Simulation summary

the gas-phase reaction GeH3(SH) → GeH3 + SH was studied in PBE0-D3(BJ), where its Ge-S distance to the leaving ligand in the reactant equals 2.222 Å, its total Wiberg-Mayer bond order to the leaving ligand equals 0.98, its relaxed force constant of the bond that breaks equals 217 N/m, its Bader charge on the leaving ligand in the reactant equals -0.43 e and its electronic dissociation energy to unrelaxed fragments equals 334 kJ/mol.

the gas-phase reaction GeH2(SMe2) → GeH2 + Me2S was studied in PBE0-D3(BJ), where its Ge-S distance to the leaving ligand in the reactant equals 2.431 Å, its total Wiberg-Mayer bond order to the leaving ligand equals 0.66, its relaxed force constant of the bond that breaks equals 81 N/m, its Bader charge on the leaving ligand in the reactant equals 0.14 e and its electronic dissociation energy to unrelaxed fragments equals 119 kJ/mol.